{"compound": "isolated TiO2(101) slab of 4 cation layers cleaved from bulk anatase (I41/amd)", "system": "-2% in-plane biaxial strain, unpassivated", "method": "LDA on r2SCAN+rVV10 geometries", "remark": "not checked against measurements; these methods wrongly put other TiO2 phases below rutile", "energy relative to the bulk rutile (P42/mnm) phase without strain [meV per cation]": 190.1, "energy of the equally strained crystal that it was cut from relative to the bulk rutile (P42/mnm) phase without strain [meV per cation]": -30.9}